## non-crystalline InGaZnO4 carrying 6.9 OH per nm² of surface, Si atom (in Cl2HOSi; bonded to O and 2 Cl, and to O of the surface) of the adsorbed product of the step O-SiCl3* + H2O → O-SiCl2(OH)* + HCl (earlier: SiCl4 binds at O-H and loses Cl as HCl), coverage 0.86 per nm²
r2SCAN+rVV10 results
remark: one small patch, and a learned potential made the glass; the surface is metastable, as it has a lower form; the product may have lower forms
Si–O bond length: 1.60 angstrom
Si-Cl bond length (min): 2.04 angstrom
d_max(Si–Cl): 2.09 angstrom
d(Si–O_surf): 1.59 angstrom
vertical distance above the highest heavy atom of the adsorbate-free surface: 0.6 angstrom

## HCO(ads) on Ru(0001) at a preadsorbed p-cymene coverage of 0.6 nm⁻², 1.59 nm² cell, cymene: p-cymene
rev-vdW-DF2 results
remark: this method missed its lab check on clean surfaces; an adsorbed state may be short-lived; the clean surface's cell may differ in width
weakening of adsorption relative to the clean surface (positive if weaker): 0.04 eV